Calculations on cubic PbTiO3 in Pm-3m with DFT-r2SCAN yield a modulus of rigidity (G) of 103 GPa and a Young's modulus (Y) of 263 GPa. As measured, PbTiO3 (P4mm) has a Young's modulus of 81 GPa (298 K).
Calculations on CaGdO2 in #141 with DFT-r2SCAN yield a modulus of rigidity (G) of 83 GPa and a Young's modulus (Y) of 207 GPa.